According to HISS, a germanium atom occupying a hafnium lattice site (GeHf) in ordered Hf₀.₅Zr₀.₅O₂ (Pc) (net magnetization 0 μB (q = 0), 1 μB (q = -1)) (remark: one charge is never the lowest (negative U); this method missed its lab check) has an acceptor level (0/-) above Ev of 4.85 eV and an acceptor level (0/-) below Ec of 1.65 eV. According to DD-RSH-CAM + a hydrogenic model with r²SCAN's band mass, interstitial Au in ZnInGaO4 (R3m) (remark: a lower state may be missing; spin-orbit coupling matters here, and is left out; less sure for a partly filled d or f shell; the host's gap may be too wide; this method missed its lab check) has a donor level (+/0) above Ev of 4.46 eV and a donor level (+/0) below Ec of 0.03 eV. At the HSE06 level, an osmium atom occupying a titanium lattice site (OsTi) in rutile TiO₂ (P4₂/mnm) (net magnetization 1 μB (q = +3), 2 μB (q = +2)) (remark: depends on the cell's size) shows a triple donor level (3+/2+) above Ev of 1.19 eV and a triple donor level (3+/2+) below Ec of 2.23 eV. According to DD-r²SCAN, a defect pair of a phosphorus atom occupying a silicon lattice site and a titanium atom occupying a silicon lattice site (PSi–TiSi) in 4H-SiC (lowest-energy configuration for each charge state) (remark: not checked against measurements) has a donor level (+/0) above Ev of 2.60 eV, a rate of change with pressure of ET − EV for the (+1/0) level of 13 meV/GPa and a pressure derivative of the (+1/0) level depth below the conduction-band minimum of -10 meV/GPa. According to HSE06, a defect pair of a hafnium atom occupying an aluminum lattice site and an oxygen interstitial (Hf_{Al}–Oᵢ) in α-Al₂O₃ (R3̄c) (lowest-energy configuration for each charge state) (remark: not checked against measurements) has a double donor level (2+/+) above Ev of 0.55 eV, a rate of change with pressure of ET − EV for the (+2/+1) level of -5 meV/GPa and a pressure derivative of the (+2/+1) level depth below the conduction-band minimum of 56 meV/GPa. According to r²SCAN with HSE06 band edges, a rhodium atom occupying a carbon lattice site (RhC) in Si₂CN₄ (Aea2) (remark: less sure for a partly filled d or f shell; a charge may not be stable; an unsure finite-size correction; the carriers may be the host's own; the host's gap may be too narrow) has a transition level (3-/4-) above Ev of 5.73 eV and a transition level (3-/4-) below Ec of 0.04 eV. At the HISS level, a defect pair of a calcium atom occupying a gallium lattice site and an oxygen vacancy (CaGa–VO) in beta-Ga₂O₃ (C2/m) (Ga site with 6 O neighbours at a mean 2.00 Å and O site with 3 Ga neighbours at a mean 1.87 Å, magnetic moment 1 μ_B at q = 0 and 0 μ_B at q = -1, metastable configuration at q = 0) (remark: one charge is never the lowest (negative U); this method missed its lab check) shows an acceptor level (0/-) above Ev of 2.91 eV and an acceptor level (0/-) below Ec of 2.48 eV. According to rev-vdW-DF2, Zr-site Fe in free-standing 1T-ZrS₂ single layer (remark: such values missed their lab check) has a double donor level (2+/+) above Ev of -0.62 eV, a double donor level (2+/+) below Ec of 1.76 eV, a (+2/+1) charge transition level relative to the vacuum level of -7.22 eV, a double acceptor level (-/2-) above Ev of 1.34 eV, a double acceptor level (-/2-) below Ec of -0.20 eV and a (-1/-2) charge transition level relative to the vacuum level of -5.25 eV. According to r²SCAN with HSE06 band edges, an interstitial cobalt atom (Coᵢ) in zincblende ZnS (remark: a lower state may be missing; less sure for a partly filled d or f shell; a charge may not be stable; the host's gap may be too narrow) has an acceptor level (0/-) above Ev of 3.36 eV and an acceptor level (0/-) below Ec of 0.02 eV. At the dielectric-dependent range-separated hybrid r²SCAN level, Co_B defect in a freestanding h-BN monolayer (remark: such values missed their lab check) shows a donor level (+/0) above Ev of 0.84 eV, a (+1/0) charge transition level relative to the vacuum level of -7.01 eV, an acceptor level (0/-) above Ev of 4.23 eV and a (0/-1) charge transition level relative to the vacuum level of -3.62 eV. At the G₀W₀@r²SCAN + r²SCAN relaxation energies level, a rhodium atom occupying a zirconium lattice site (RhZr) in Pb₂ZrTiO₆ (R3m) (remark: less sure for a partly filled d or f shell; a charge may not be stable; the host's gap is unsure; not converged with the cell's size; not checked against measurements) shows an acceptor level (0/-) above Ev of 1.26 eV. At the r²SCAN+rVV10 with HSE06 band edges level, Ir on Ge's site in Ge4SeS3 (P-1) (an ordered alloy, on the 2i site with 2 S + 1 Se neighbours at a mean 2.48 Å) (remark: spin-orbit coupling matters here, and is left out; less sure for a partly filled d or f shell; a charge may not be stable) shows a donor level (+/0) above Ev of 0.61 eV, a donor level (+/0) below Ec of 1.01 eV, an acceptor level (0/-) above Ev of 0.75 eV, an acceptor level (0/-) below Ec of 0.87 eV, a double acceptor level (-/2-) above Ev of 1.12 eV and a double acceptor level (-/2-) below Ec of 0.50 eV. At the r²SCAN+rVV10 level, Sn-site Re in free-standing 1T-SnS₂ single layer (remark: such values missed their lab check) shows a double donor level (2+/+) above Ev of -0.42 eV, a double donor level (2+/+) below Ec of 2.37 eV, a (+2/+1) charge transition level relative to the vacuum level of -7.53 eV, a donor level (+/0) above Ev of 0.20 eV, a donor level (+/0) below Ec of 1.75 eV and a (+1/0) charge transition level relative to the vacuum level of -6.91 eV. At the G₀W₀@r²SCAN + r²SCAN+rVV10 relaxation energies level, a bismuth atom occupying a sulfur lattice site (BiS) in stibnite (Sb₂S₃) (Wyckoff 4c, CN = 3 (Sb), d_avg = 2.75 Å) (remark: spin-orbit coupling matters here, and is left out; a lower state may be missing; not converged with the cell's size; not checked against measurements) shows a transition level (+/-) above Ev of 1.14 eV. At the DD-RSH-CAM level, a barium atom occupying a cadmium lattice site (BaCd) in cubic CdTe (remark: spin-orbit coupling matters here, and is left out; a charge may not be stable) shows a transition level (2+/0) above Ev of 0.18 eV and a transition level (2+/0) below Ec of 1.78 eV. According to r2SCAN, a silver atom occupying a zirconium lattice site (AgZr) in monoclinic ZrO₂ (net magnetization 1 μB (q = 0), 0 μB (q = -1)) (remark: one charge is never the lowest (negative U); the same atoms are lower as another defect; this method missed its lab check) has an acceptor level (0/-) above Ev of 0.39 eV and an acceptor level (0/-) below Ec of 3.76 eV. According to HSE06, an interstitial argon atom (Arᵢ) in ordered Ga₀.₂₅Al₀.₇₅P (P4̄3m) (ordered phase of the alloy) (remark: the carriers may be the host's own; a lower state may be missing; this method missed its lab check) has a transition level (2+/0) above Ev of 0.75 eV and a transition level (2+/0) below Ec of 1.56 eV. At the DD-r²SCAN level, a substitutional yttrium dopant (YC) in diamond (C) (net magnetization 0 μB (q = +1), 1 μB (q = 0)) (remark: the spin is unsure; may be a broken-symmetry spin state) shows a donor level (+/0) above Ev of 1.39 eV and a donor level (+/0) below Ec of 4.19 eV. At the HISS level, Li on Mg's site in MgO (Fm-3m) (net spin 1 μB at charge 0 and 0 μB at charge -1) (remark: this method missed its lab check) shows an acceptor level (0/-) above Ev of 0.84 eV and an acceptor level (0/-) below Ec of 6.97 eV. When MgO (Fm-3m) is measured, the defect level above the valence band is 0.6 eV (for Li, acceptor on Mg site, hole release energy) and the defect level above the valence band is 0.69 eV (single crystal, for Li, acceptor, Li on Mg site, thermal activation energy, thermally stimulated depolarisation). According to HISS, a zirconium vacancy (VZr) in zircon-type ZrSiO₄ (net magnetization 1 μB (q = -3), 0 μB (q = -4)) (remark: one charge is never the lowest (negative U); this method missed its lab check) has a transition level (3-/4-) above Ev of 2.50 eV and a transition level (3-/4-) below Ec of 4.92 eV. At the DD-RSH-CAM level, a hafnium atom occupying an aluminum lattice site (HfAl) in ordered In₀.₂₅Al₀.₇₅P (P4̄3m) (ordered phase of the alloy) (remark: spin-orbit coupling matters here, and is left out; less sure for a partly filled d or f shell; this method missed its lab check) shows a donor level (+/0) above Ev of 2.02 eV and a donor level (+/0) below Ec of 0.53 eV. According to DD-RSH-CAM, Pb on Al's site in InAl7N8 (Cm) (an ordered alloy, on the 2a site with 4 N neighbours at a mean 1.91 Å) (remark: spin-orbit coupling matters here, and is left out; a charge may not be stable; this method missed its lab check) has a donor level (+/0) above Ev of 3.58 eV, a donor level (+/0) below Ec of 1.63 eV, an acceptor level (0/-) above Ev of 3.82 eV and an acceptor level (0/-) below Ec of 1.40 eV. At the DD-r²SCAN level, Li on Zn's site next to N on Se's site in zinc-blende ZnSe (F-43m) (in its lowest form at each charge) (remark: the pair may not be bound; not checked against measurements) shows a double acceptor level (-/2-) above Ev of 1.23 eV, a rate of change with pressure of ET − EV for the (-1/-2) level of -30 meV/GPa and a pressure derivative of the (-1/-2) level depth below the conduction-band minimum of 100 meV/GPa. According to G₀W₀@r²SCAN + r²SCAN relaxation energies, a vanadium atom occupying an aluminum lattice site in ordered Ga₀.₁₂₅Al₀.₈₇₅N (Cm) (alloy with ordered site occupancy, 4b crystallographic site with 4 adjacent nitrogen atoms, 1.89 Å away on average) (remark: less sure for a partly filled d or f shell; the host's gap may be too narrow; not converged with the cell's size; not checked against measurements) has a double donor level (2+/+) above Ev of 1.84 eV. According to DD-RSH-CAM, an interstitial cobalt atom (Coᵢ) in 2H-MoSe₂ (remark: a lower state may be missing; less sure for a partly filled d or f shell; a charge may not be stable; this method missed its lab check) has a donor level (+/0) above Ev of 1.15 eV, a donor level (+/0) below Ec of 0.24 eV, an acceptor level (0/-) above Ev of 1.22 eV and an acceptor level (0/-) below Ec of 0.16 eV. According to HSE06, a palladium atom occupying an aluminum lattice site (PdAl) in ordered Ga₀.₇₅Al₀.₂₅P (P4̄3m) (ordered phase of the alloy) (remark: less sure for a partly filled d or f shell; a charge may not be stable) has a triple acceptor level (2-/3-) above Ev of 2.14 eV and a triple acceptor level (2-/3-) below Ec of 0.14 eV. According to HSE06, a single Cr atom adsorbed on suspended single-layer black phosphorus (remark: depends on the cell's size; the same atoms are lower as another defect; such values missed their lab check) has an acceptor level (0/-) above Ev of 1.80 eV, an acceptor level (0/-) below Ec of -0.20 eV and a (0/-1) charge transition level relative to the vacuum level of -3.66 eV. At the HSE06 + a hydrogenic model with r²SCAN's band mass level, an erbium atom occupying a strontium lattice site (ErSr) in orthorhombic SrBi₂Ta₂O₉ (Cmc2₁) (remark: the host's gap is unsure; this method missed its lab check; 4f levels left out) shows a donor level (+/0) above Ev of 3.76 eV and a donor level (+/0) below Ec of 0.00 eV. At the r2SCAN level, one Y atom incorporated in the a-SiC:H network with 42% H (energetically preferred site of each cell, arithmetic mean over cells) (remark: not checked against measurements; the glass is a bond-switching model; charge or spin leaves the guest in some cells) shows a donor level (+/0) above Ev of 1.75 eV. According to DD-PBE0 on r²SCAN geometries, an extra Fe atom in organosilicate glass (SiCOH) with CH₂ as a quarter of its bridges (energetically preferred site of each cell, arithmetic mean over cells) (remark: not checked against measurements; the glass is a bond-switching model) has a double donor level (2+/+) above Ev of 3.87 eV, a donor level (+/0) above Ev of 4.26 eV and an acceptor level (0/-) above Ev of 6.82 eV. According to DD-RSH-CAM, a rhenium atom occupying a tantalum lattice site (ReTa) in B-Ta₂O₅ (remark: spin-orbit coupling matters here, and is left out; less sure for a partly filled d or f shell) has a double acceptor level (-/2-) above Ev of 5.02 eV and a double acceptor level (-/2-) below Ec of 0.62 eV. According to HSE06, a defect pair of a germanium atom occupying a lanthanum lattice site and a nitrogen atom occupying an oxygen lattice site (GeLa–NO) in hexagonal La₂O₃ (lowest-energy configuration for each charge state) (remark: not checked against measurements) has a triple donor level (3+/2+) above Ev of 1.75 eV.